First-principles data

Within ωB97X-D3(BJ), the reactant complex of the gas-phase abstraction Ir(EtCp)(cod) + H → Ir(cyclo[C(CH2CH2)CHCHCHCH])(cod) + H2 (doublet; cod: 1,5-cyclooctadiene) is found to have a relative entropy at 298 K and 1 bar (vs. separated reactants) of -64.9 J/(mol K), a net Hirshfeld charge on the first reactant moiety of -0.02 e and an integrated spin density on the atoms of reactant 1 of 0.03.

the product complex of the gas-phase ligand exchange SiCl(CH3)3 + AlH3 → SiH(CH3)3 + AlH2Cl (singlet) was studied in ωB97X-D3(BJ), where its relative entropy at 298 K and 1 bar (vs. separated reactants) equals -125.3 J/(mol K), its r(Si–Al) for the extra bond linking the two reactants equals 3.10 Å, its Mayer bond order (MBO) of the additional Si–Al bond linking the reactants equals 0.14 and its net Hirshfeld charge on the first reactant moiety equals 0.03 e.

the reactant complex of the gas-phase ligand exchange Pt(CH3)2(cod) + BH3 → PtH(CH3)(cod) + BH2CH3 (singlet; cod: 1,5-cyclooctadiene) was studied in ωB97X-D3(BJ), where its relative entropy at 298 K and 1 bar (vs. separated reactants) equals -138.7 J/(mol K), its r(Pt–B) for the extra bond linking the two reactants equals 2.53 Å, its Mayer bond order (MBO) of the additional Pt–B bond linking the reactants equals 0.33 and its net Hirshfeld charge on the first reactant moiety equals 0.27 e.

the reactant-side complex (gas-phase oxidative addition, RhCl(PF3)2 + SiH2Cl2 → RhH(SiHCl2)Cl(PF3)2) (singlet) was studied in ωB97X-D3(BJ), where its relative entropy at 298 K and 1 bar (vs. separated reactants) equals -175.0 J/(mol K), its r(Rh–Cl) for the extra bond linking the two reactants equals 2.44 Å, its Mayer bond order (MBO) of the additional Rh–Cl bond linking the reactants equals 0.41, its r(Cl–Si) for the extra bond linking the two reactants equals 2.94 Å, its Mayer bond order (MBO) of the additional Cl–Si bond linking the reactants equals 0.18 and its net Hirshfeld charge on the first reactant moiety equals -0.09 e.

the reactant complex of the gas-phase reaction Ru(cymene) + Si(NH2)4 → RuH(NHSi(NH2)3)(cymene) (triplet; second reactant: a molecular model of an amino group; surface modeled: silicon nitride; cymene: p-cymene) was studied in ωB97X-D3(BJ) (ωB97X-V for some structures), where its relative entropy at 298 K and 1 bar (vs. separated reactants) equals -171.4 J/(mol K).

Within ωB97X-D3(BJ), the reactant complex (RC) for the ligand-exchange reaction RhCl(CO)2 + AlH3 → RhH(CO)2 + AlH2Cl in the gas phase (singlet) is found to have a relative entropy at 298 K and 1 bar (vs. separated reactants) of -149.5 J/(mol K), a r(Rh–Al) for the extra bond linking the two reactants of 2.35 Å, a Mayer bond order (MBO) of the additional Rh–Al bond linking the reactants of 0.86 and a net Hirshfeld charge on the first reactant moiety of 0.01 e.

Within ωB97X-D3(BJ), a reaction intermediate (MoO2Cl2 + HCHO → Mo(HCOO)(OH)Cl2, addition, gas phase) (singlet, whose only reacting bonds are the old H-C and the new C-O) is found to have a relative entropy at 298 K and 1 bar (vs. separated reactants) of -168.2 J/(mol K), a r(Mo–O) for the extra bond linking the two reactants of 1.95 Å, a Mayer bond order (MBO) of the additional Mo–O bond linking the reactants of 0.92 and a net Hirshfeld charge on the first reactant moiety of 0.09 e.

Within ωB97X-D3(BJ), the product complex for the gas-phase ligand-exchange reaction IrF6 + Al(C2H5)3 → Ir(C2H5)F5 + Al(C2H5)2F (quartet) is found to have a relative entropy at 298 K and 1 bar (vs. separated reactants) of -135.9 J/(mol K), a d(F–Al) of the shorter extra bond linking the two reactants of 1.76 Å, a bond order (Mayer) of the shorter extra fluorine–aluminum bond joining the two reactants of 0.73, a length of the longer additional bond between the reactants (F-Al) of 1.92 Å, a MBO(F–Al) for the longer additional inter-reactant bond of 0.47 and a net Hirshfeld charge on the first reactant moiety of -0.53 e.

Within ωB97X-D3(BJ), the reactant complex of the gas-phase abstraction Ru(dmbd)(CO)3 + OH → Ru(CH3C(CH2)C(CH2)CH2)(CO)3 + H2O (doublet; dmbd: 2,3-dimethylbutadiene) is found to have a relative entropy at 298 K and 1 bar (vs. separated reactants) of -127.8 J/(mol K), a r(Ru–O) for the extra bond linking the two reactants of 2.47 Å, a Mayer bond order (MBO) of the additional Ru–O bond linking the reactants of 0.45, a net Hirshfeld charge on the first reactant moiety of 0.27 e and an integrated spin density on the atoms of reactant 1 of 0.60.

Within ωB97X-D3(BJ), the reactant complex (RC) for the ligand-exchange reaction MoO2F2 + Zn(C2H5)2 → MoO2(C2H5)F + Zn(C2H5)F in the gas phase (singlet) is found to have a relative entropy at 298 K and 1 bar (vs. separated reactants) of -165.5 J/(mol K) and a net Hirshfeld charge on the first reactant moiety of 0.01 e.

Within ωB97X-D3(BJ), the reactant complex of the gas-phase ligand exchange Pt(MeCp)(CH3)3 + AlH3 → PtH(MeCp)(CH3)2 + AlH2(CH3) (singlet) is found to have a relative entropy at 298 K and 1 bar (vs. separated reactants) of -171.9 J/(mol K), a r(Pt–Al) for the extra bond linking the two reactants of 2.85 Å, a Mayer bond order (MBO) of the additional Pt–Al bond linking the reactants of 0.23, a d(C–Al) of the shorter extra bond linking the two reactants of 2.10 Å, a bond order (Mayer) of the shorter extra carbon–aluminum bond joining the two reactants of 0.57 and a length of the longer additional bond between the reactants (C-Al) of 2.71 Å.

an intermediate of the gas-phase ligand exchange Ni(tmeda)Cl2 + AlH3 → NiH(tmeda)Cl + AlH2Cl (triplet, with both the old and the new bonds; tmeda: tetramethylethylenediamine) was studied in ωB97X-D3(BJ), where its relative entropy at 298 K and 1 bar (vs. separated reactants) equals -157.3 J/(mol K), its r(Ni–Al) for the extra bond linking the two reactants equals 2.77 Å, its Mayer bond order (MBO) of the additional Ni–Al bond linking the reactants equals 0.22, its net Hirshfeld charge on the first reactant moiety equals 0.19 e and its integrated spin density on the atoms of reactant 1 equals 1.93.

the reactant complex of the gas-phase protolysis Ir(EtCp)(cod) + CH3OH → Ir(CH3O)(cod) + EtCpH (singlet; EtCpH: 1-ethylcyclopentadiene, cod: 1,5-cyclooctadiene) was studied in ωB97X-D3(BJ), where its relative entropy at 298 K and 1 bar (vs. separated reactants) equals -151.2 J/(mol K) and its net Hirshfeld charge on the first reactant moiety equals 0.05 e.

the reactant complex of the gas-phase ligand exchange ScCp2Cl + BH3 → ScHCp2 + BH2Cl (singlet) was studied in ωB97X-D3(BJ), where its relative entropy at 298 K and 1 bar (vs. separated reactants) equals -161.7 J/(mol K), its r(Sc–B) for the extra bond linking the two reactants equals 2.56 Å, its Mayer bond order (MBO) of the additional Sc–B bond linking the reactants equals 0.26, its r(C–B) for the extra bond linking the two reactants equals 1.77 Å, its Mayer bond order (MBO) of the additional C–B bond linking the reactants equals 0.64 and its net Hirshfeld charge on the first reactant moiety equals 0.25 e.

the reactant complex (RC) for the ligand-exchange reaction TaCl5 + SiH(CH3)3 → TaHCl4 + SiCl(CH3)3 in the gas phase (singlet) was studied in ωB97X-D3(BJ), where its relative entropy at 298 K and 1 bar (vs. separated reactants) equals -151.3 J/(mol K), its r(Ta–Si) for the extra bond linking the two reactants equals 3.44 Å, its Mayer bond order (MBO) of the additional Ta–Si bond linking the reactants equals 0.12 and its net Hirshfeld charge on the first reactant moiety equals -0.15 e.

an intermediate in the gas-phase ligand metathesis Ta(CH3)3Cl2 + BH3 → TaH(CH3)2Cl2 + BH2CH3 (singlet, with both the old and the new bonds) was studied in ωB97X-D3(BJ), where its relative entropy at 298 K and 1 bar (vs. separated reactants) equals -174.5 J/(mol K), its r(Ta–B) for the extra bond linking the two reactants equals 2.55 Å, its Mayer bond order (MBO) of the additional Ta–B bond linking the reactants equals 0.32 and its net Hirshfeld charge on the first reactant moiety equals 0.24 e.

the reactant complex of the gas-phase insertion Al(CH3CH(CH3)O)(CH3)2 + SiH2 → Al(CH3CH(CH3)O)(SiH2CH3)(CH3) (singlet) was studied in ωB97X-D3(BJ), where its relative entropy at 298 K and 1 bar (vs. separated reactants) equals -182.8 J/(mol K), its r(C–Si) for the extra bond linking the two reactants equals 2.63 Å, its Mayer bond order (MBO) of the additional C–Si bond linking the reactants equals 0.23, its r(H–Si) for the extra bond linking the two reactants equals 2.07 Å, its Mayer bond order (MBO) of the additional H–Si bond linking the reactants equals 0.14 and its net Hirshfeld charge on the first reactant moiety equals -0.13 e.

Within ωB97X-D3(BJ), the product complex for the gas-phase ligand-exchange reaction ZrCl4 + AlI3 → ZrCl3I + AlClI2 (singlet) is found to have a relative entropy at 298 K and 1 bar (vs. separated reactants) of -170.7 J/(mol K), a r(Zr–I) for the extra bond linking the two reactants of 3.01 Å, a Mayer bond order (MBO) of the additional Zr–I bond linking the reactants of 0.55, a r(Cl–Al) for the extra bond linking the two reactants of 2.18 Å, a Mayer bond order (MBO) of the additional Cl–Al bond linking the reactants of 0.85 and a net Hirshfeld charge on the first reactant moiety of -0.10 e.

Within ωB97X-D3(BJ), the product complex for the gas-phase ligand-exchange reaction AlH(CH3)2 + Al(C2H5)3 → Al(C2H5)(CH3)2 + AlH(C2H5)2 (singlet) is found to have a relative entropy at 298 K and 1 bar (vs. separated reactants) of -193.8 J/(mol K), a length of the additional Al–Al bond between the two reactants of 2.57 Å, a bond order from Mayer analysis of the extra Al···Al contact between the two reacting species of 0.26, a r(C–Al) for the extra bond linking the two reactants of 2.13 Å, a Mayer bond order (MBO) of the additional C–Al bond linking the reactants of 0.60 and a net Hirshfeld charge on the first reactant moiety of 0.10 e.

Within ωB97X-D3(BJ), the reactant complex of the gas-phase reaction Al(CH3CH(CH3)O)(CH3)2 + Si(OOH)(OSiH3)3 → Al(OOSi(OSiH3)3)(CH3CH(CH3)O)(CH3) + CH4 (singlet; second reactant: a molecular model of a hydroperoxide; surface modeled: silica) is found to have a relative entropy at 298 K and 1 bar (vs. separated reactants) of -248.0 J/(mol K), a r(Al–O) for the extra bond linking the two reactants of 1.89 Å, a Mayer bond order (MBO) of the additional Al–O bond linking the reactants of 0.57, a r(O–Si) for the extra bond linking the two reactants of 1.90 Å, a Mayer bond order (MBO) of the additional O–Si bond linking the reactants of 0.59 and a net Hirshfeld charge on the first reactant moiety of 0.02 e.

the pre-reaction complex of the gas-phase protolysis Zn(C2H5)2 + HN(CH3)2 → Zn(N(CH3)2)(C2H5) + C2H6 (singlet) was studied in ωB97X-D3(BJ), where its relative entropy at 298 K and 1 bar (vs. separated reactants) equals -163.6 J/(mol K) and its net Hirshfeld charge on the first reactant moiety equals -0.18 e.

a reaction intermediate (VOCl3 + BH3 → VH(BH2O)Cl3, addition, gas phase) (singlet, with both the old and the new bonds) was studied in ωB97X-D3(BJ), where its relative entropy at 298 K and 1 bar (vs. separated reactants) equals -148.2 J/(mol K), its r(V–B) for the extra bond linking the two reactants equals 2.33 Å, its Mayer bond order (MBO) of the additional V–B bond linking the reactants equals 0.28 and its net Hirshfeld charge on the first reactant moiety equals 0.12 e.

an intermediate in the gas-phase ligand metathesis TiBr4 + AlCl3 → TiBr3Cl + AlBrCl2 (singlet, with both the old and the new bonds) was studied in ωB97X-D3(BJ), where its relative entropy at 298 K and 1 bar (vs. separated reactants) equals -151.4 J/(mol K) and its net Hirshfeld charge on the first reactant moiety equals 0.11 e.

an intermediate in the gas-phase ligand metathesis RhCl(CO)2 + AlI3 → RhI(CO)2 + AlClI2 (singlet, with both the old and the new bonds) was studied in ωB97X-D3(BJ), where its relative entropy at 298 K and 1 bar (vs. separated reactants) equals -180.5 J/(mol K) and its net Hirshfeld charge on the first reactant moiety equals 0.10 e.